Computed values

bare Pt(111) substrate, ordered monolayer of the phosphonic acid C11H23O3P (R-PO(OH)2 → RPO3H* + ½ H2, R = undec-10-enyl), 3.75 molecules/nm², 1 per cell by rev-vdW-DF2 → number of gauche defects in the tails 0 per cell, avg. no. of bonds to substrate 2 per molecule, average O–Pt bond length (molecule–surface) 2.17 angstrom
gaseous HfF2(NH3), name: amminedifluorohafnium by G0W0@ωB97X-D3(BJ)//ωB97X-D3(BJ) (remark: not checked against measurements; the spin-orbit correction may lower a closed shell slightly too much) → binding energy of occupied level 7 counted down from the HOMO, degenerate levels counted once 18.8 eV, binding energy of occupied level 8 counted down from the HOMO, degenerate levels counted once 29.9 eV, binding energy of occupied level 9 counted down from the HOMO, degenerate levels counted once 34.6 eV
Ga3AlP4 (P-43m), Ge on Al's site, an ordered alloy, with the pure elements as reservoirs by r2SCAN with HSE06 band edges (remark: not checked against measurements) → formation energy with the Fermi level at midgap 1.61 eV, thermodynamically stable charge state at EF = E_VBM + Eg/2 1 e
near-interface Si dangling bond with three Si back-bonds at HfSiO4/Si(001), 0.5 Å into the Si from interface 2, the lower (001) face of Si against HfSiO4, total charge 0, reaction: Si• + HCl → Si-Cl + H by LC-ωPBE + transition-state theory with a kT/h prefactor (remark: one path at one site in one model; a route with other bond changes is lower; the released atom ends up bonded, not free; not checked against measurements) → log10 kf (kf in s⁻¹, ZPE-corrected) at 125 °C 1.2, log10 kf (kf in s⁻¹, ZPE-corrected) at 400 °C 6.2, log10 kr (s⁻¹, ZPE-corrected, T = 125 °C) -18.1, log10 kr (s⁻¹, ZPE-corrected, T = 400 °C) -5.2